{"compound": "clean Co(0001)", "system": "ordered monolayer of the amine C12H27N (R-NH2 → RNH2*, R = dodecyl), 1-molecule cell, 3.81 molecules/nm²", "method": "r2SCAN+rVV10 on rev-vdW-DF2 geometries", "remark": "not checked against measurements; uncertain by about 0.2 μB", "m_spin(coated FM slab) − m_spin(uncoated FM slab) [μB per molecule]": -0.1}
{"compound": "gas-phase reaction HfI4 + SiF(OH)(OSiH3)2 → Hf(OSiF(OSiH3)2)I3 + HI", "system": "second reactant: a molecular model of a silanol beside a fluoride; surface modeled: silica", "method": "ωB97X-D3(BJ)", "length of the reacting Hf–I bond in the first reactant [Å]": 2.64, "MBO of the reacting Hf–I bond in reactant 1": 1.26, "Hf Hirshfeld charge (first reactant) [e]": 0.39, "R_H–O (reacting bond in reactant 2) [Å]": 0.96, "H–O Mayer bond order in the second reactant (reacting bond)": 0.93}
{"compound": "wurtzite zinc(II) oxide", "space_group": "P6_3mc", "system": "V(Zn)–Al(Zn) complex, charge +1, spin 1, about Cs symmetry, nucleus: Al with 4 O at 1.73 to 1.81 Å, part of the defect, 4.8 Å from the atom with the most spin", "method": "r2SCAN on HSE06 geometries", "quadrupole coupling constant C_Q(²⁷Al) [MHz]": -5.60, "net unpaired spin inside the atomic Voronoi polyhedron [electrons]": 0.000}
{"compound": "Si dangling bond back-bonded to two N and one O near the Si2N2O/Si(001) interface", "system": "3.5 Å into the amorphous Si2N2O from interface 1, total charge +1, reaction: among the atoms of Si-H + H on an anion, a step that breaks O-H and forms H-H", "method": "r2SCAN + harmonic transition-state theory", "remark": "one path at one site in one model; a more direct path may be much lower; the H2 is bound to the site; a doubtful saddle; no saddle lies above both ends; only H's modes are counted; no tunnelling; not checked against measurements", "forward kinetic isotope effect, k_H/k_D, at 125 °C": 1.7, "forward kinetic isotope effect, k_H/k_D, at 400 °C": 1.2}
{"compound": "SiHN(C(CH3)(NCH(CH3)2))(CH(CH3)2)* on Co/Si-terminated CoSi(100)", "method": "rev-vdW-DF2", "intramolecular N–Si bond length of the adsorbed species [Å]": 1.98, "intramolecular Si–H bond length of the adsorbed species [Å]": 1.50}
{"compound": "rutile TiO2", "system": "(100) film strained 25% of the way to the lattice of MoO2, space group C2, the ideal rutile cell's axes", "method": "PBEsol", "remark": "not checked against measurements; its symmetry isn't settled; undoped rutile TiO2 comes out much too soft", "mean Ti polar displacement ⟨u_a⟩ [Å]": 0.000, "average Ti polar off-centering along b [Å]": 0.000, "average Ti polar off-centering along c [Å]": 0.000, "ionic polarization calculated from formal charges [μC cm⁻²]": 0.0}
{"compound": "free pair of neutral selenium and tantalum atoms", "system": "putative electronic ground state", "method": "scalar-relativistic r2SCAN", "ΔE from the lowest to the next-lowest electronic configuration found at R = 0.4 Å [eV]": 0.39, "ΔE from the lowest to the next-lowest electronic configuration found at R = 0.45 Å [eV]": 0.12, "ΔE from the lowest to the next-lowest electronic configuration found at R = 0.5 Å [eV]": 0.47, "ΔE from the lowest to the next-lowest electronic configuration found at R = 1 Å [eV]": 0.58, "ΔE from the lowest to the next-lowest electronic configuration found at R = 1.1 Å [eV]": 0.46, "ΔE from the lowest to the next-lowest electronic configuration found at R = 1.2 Å [eV]": 0.02}
{"compound": "the aqueous cleavage of the Ti-N bond of Ti(OH)3-NH2 (a cluster model of the oxidised surface of a nitride of Ti) by HF", "system": "3 further explicit waters, etchant at 1 mol/L, a path on which the metal first binds the new group", "method": "ωB97M-V/SMD//B3LYP-D4", "remark": "this method missed its lab check; includes the metal's uptake of water; the metal may hold too few waters", "Gibbs free energy of the reactant complex relative to the separated reactants at 25 °C [kJ mol⁻¹]": -11.9, "Gibbs free energy of the first transition state (Ti-F bond formation) relative to the separated reactants at 25 °C [kJ mol⁻¹]": 10.3, "Gibbs free energy of the intermediate (bond intact, new non-water ligand on the metal) relative to the separated reactants at 25 °C [kJ mol⁻¹]": -45.2, "Gibbs free energy change ΔG on going from the separated reactants to the second TS (Ti–N scission) at 25 °C [kJ mol⁻¹]": -12.1, "product-complex free energy at 25 °C, referenced to the free reactants [kJ mol⁻¹]": -44.8}
{"compound": "free pair of neutral phosphorus and lutetium atoms", "system": "lowest-energy state found, with respect to the isolated atoms", "method": "scalar-relativistic MP2", "remark": "not checked against measurements", "E_int at R = 0.45 Å [eV]": 2088.4, "E_int at R = 0.5 Å [eV]": 1506.0, "E_int at R = 0.6 Å [eV]": 817.7, "E_int at R = 0.7 Å [eV]": 479.4, "E_int at R = 0.8 Å [eV]": 296.7, "E_int at R = 0.9 Å [eV]": 187.8}
{"compound": "Pca2₁ ZrO2 with 18.8% Fe on cation sites, compensated by vacancies on 4.69% of O sites", "system": "unstressed, disorder represented by a single Zr26Fe6O61 quasirandom cell", "method": "r2SCAN+rVV10", "remark": "not checked against measurements", "a-axis length [Å]": 5.242, "lattice parameter b [Å]": 5.026, "lattice constant c [Å]": 5.067}
{"compound": "a-InGaZnO4 cooled at a rate of 270 × 10¹² K/s", "system": "O atom (bonded to 1 In, 1 Ga and 1 Zn; 3.04 Å from the defect) at an O vacancy (charge 0; the missing O was bonded to 2 In and 1 Ga; nearest metals In at 1.7 Å, In at 1.8 Å, Ga at 2.4 Å, Ga at 3.5 Å and In at 3.7 Å)", "method": "r2SCAN", "remark": "not checked against measurements; a learned potential made the glass; includes a lasting rearrangement of the glass; with the core hole its sign may differ", "initial-state O 1s core-level shift (CLS) from the mean O binding energy in the defect-free film [eV]": -0.05, "initial-state O 1s core-level binding energy shift relative to the same atom in the defect-free structure [eV]": 0.10}
{"compound": "gas-phase protolysis Ir(EtCp)(chd) + HI → Ir(chd)I + EtCpH", "system": "EtCpH: 1-ethylcyclopentadiene, chd: 1,3-cyclohexadiene", "method": "PBE0-D3(BJ)//ωB97X-D3(BJ)", "remark": "the same calculation in ωB97M-V missed its lab check on activation energies; the saddle lies below the separated products", "298 K activation enthalpy for the singlet channel measured from the separated-reactant asymptote [kJ mol⁻¹]": 65.1}
{"compound": "tetragonal dimolybdenum boride", "system": "r²SCAN geometry", "method": "HSE06 + Boltzmann transport with a constant mean free path", "remark": "not checked against measurements; the lattice has imaginary phonons at 295 K in one or more functionals", "transverse orbital magnetoresistance ratio averaged over three axes for field times mean free path of 100 T nm [%]": 2.0, "transverse orbital magnetoresistance ratio averaged over three axes for field times mean free path of 1000 T nm [%]": 48, "longitudinal orbital MR (three-axis average, field × mean free path = 100 T nm) [%]": 0.91, "longitudinal orbital MR (three-axis average, field × mean free path = 1000 T nm) [%]": 16}
{"compound": "rhombohedral LAO", "system": "V(O)–V(Al) complex, lowest-energy configuration for each charge state", "method": "r2SCAN", "remark": "rough, as the host's stress is far from linear; the supercell may bias an open shell's anisotropy; not checked against measurements", "biaxial strain coefficient of the formation energy ((001) plane, tensile strain positive) in charge state -2, Fermi energy at the valence-band maximum [meV/%]": -85, "rate of change of the formation energy with uniaxial-stress tensile strain along [100], q = -2, Fermi energy at the valence band edge, lowest value over orientations [meV/%]": -75, "upper limit over orientations of the formation energy vs. tensile strain slope, uniaxial stress along [100], charge -2, Fermi energy at the valence band edge [meV/%]": 11}
{"compound": "gas-phase reaction ZnHEt → ZnEt + H", "method": "a collision-limit estimate on PBE0-D3(BJ)", "remark": "not checked against measurements", "upper bound on log10(k∞/s⁻¹) at 200 °C": -17.5, "upper bound on log10(k∞/s⁻¹) at 300 °C": -11.5, "upper bound on log10(k∞/s⁻¹) at 400 °C": -7.3}
{"compound": "SiBr2(a) → SiBr(a) + Br(a) step on the C49-TiSi2(021) slab terminated by Si (bulk cell with a < c < b)", "method": "RPBE//rev-vdW-DF2", "remark": "not checked against measurements", "surface reaction energy ΔE, each adsorbate in its own cell [eV]": -0.67}
{"compound": "fragmentation of surface-bound Mo(NH3)Cl3 into surface-bound MoCl3 and NH3 on the (001) face of beta-Mo2N terminated by molybdenum and nitrogen", "method": "rev-vdW-DF2", "remark": "the barrier may be far too high, as the path may not begin at the reactant's lowest pose", "stretched Mo-N bond length in the TS geometry (bond breaking) [Å]": 2.61, "imaginary frequency of the transition state (magnitude, rigid slab) [cm-1]": 176, "net adsorbate charge at the transition state from Bader analysis [e]": -0.85, "zero-point energy contribution to the forward activation barrier [eV]": -0.05}
{"compound": "an O vacancy near the interface of amorphous Al2O3 on amorphous InGaZnO4", "system": "5.1 Å into the amorphous Al2O3 from interface 2, total charge +1, reaction: H in the O vacancy → the vacancy + H on a nearby anion", "method": "r2SCAN + transition-state theory with a kT/h prefactor", "remark": "one path at one site in one model; not checked against measurements", "log10 k_f (k_f in s⁻¹, ZPE-corrected) at 125 °C": -11.6, "log10 k_f (k_f in s⁻¹, ZPE-corrected) at 400 °C": -1.3, "zero-point-corrected log10 of the reverse reaction rate in s⁻¹ at 125 °C": 10.2, "zero-point-corrected log10 of the reverse reaction rate in s⁻¹ at 400 °C": 11.5}
{"compound": "Pca2₁ ZrO2 with 3.12% Zn on cation sites, compensated by vacancies on 1.56% of O sites", "system": "unstressed, disorder represented by a single Zr31ZnO63 quasirandom cell", "method": "LDA", "orientationally averaged static dielectric constant, clamped cell": 24.7, "static dielectric constant along the long a axis at fixed strain": 21.0, "κ along b (static, fixed strain)": 26.4, "polar-axis (c) static dielectric constant, strain-clamped": 26.9}
{"compound": "fcc Cu(111) / δ-Ni2Si(010) junction", "system": "stack given from the bottom upwards, 20:3 matched surface cells, coherency strain up to 2.3%, azimuthal misorientation 1° between successive crystals' close-packed rows", "method": "PBEsol", "remark": "the same calculation in r2SCAN missed its lab check; an idealized interface", "interfacial work of adhesion, Ni2Si overlayer on Cu [J/m²]": 3.25}
{"compound": "gas-phase dissociation TaF5(SMe2)⁺ (in loosely held pieces) → TaF5⁺ + Me2S", "method": "ωB97M-V//ωB97X-D3(BJ)", "remark": "not checked against measurements", "dissociation energy (T = 0 K) [eV]": 5.13}
{"compound": "F impurity at the bcc-Mo Σ19(116)[1-10] STGB", "system": "one segregated atom for every 0.61 nm² of boundary", "method": "PBEsol", "remark": "only its sign in r2SCAN was checked against measurements", "change in ideal work of separation per segregant atom, Rice-Wang thermodynamic model, segregant at its most favourable site on either fracture surface (negative if embrittling) [eV]": -2.58}
{"compound": "Ge vacancy near the interface of pseudomorphic Si0.5Ge0.5 on Si(001)", "system": "in the Si0.5Ge0.5, 0.7 Å away from interface 1, site bonded to 1 germanium and 3 silicon atoms", "method": "HSE06", "remark": "one site in one model; a nearby site is lower; a lower state of another sort isn't counted; includes a wider rearrangement of the stack; this method missed its lab check", "E_T,vert(0→-1) − E_V(Si0.5Ge0.5) [eV]": 0.53, "reorganisation energy released in charge state -1 after vertical charge transition from 0 [eV]": 0.16, "E_T,vert(-1→0) − E_V(Si0.5Ge0.5) [eV]": 0.22, "reorganisation energy released in charge state 0 after vertical charge transition from -1 [eV]": 0.15, "mass-weighted structural difference between the equilibrium geometries in charge states 0 and -1 [amu^½ Å]": 2.6}
{"compound": "polar o-phase (Pca21) Hf0.5Zr0.5O2 (100) film with 6 layers of metal ions and vacuum on both sides", "system": "P ∥ c, alternating Hf/Zr planes, 1 H2O(ads)/26 Å² on each face", "method": "r2SCAN+rVV10", "remark": "not checked against measurements; sensitive to the arrangement of H", "vacuum level of the positively polarized surface relative to the negatively polarized surface [eV]": -0.21, "change in ionization potential relative to the bare film (from the bulk VBM, averaged over both surfaces) [eV]": -0.69}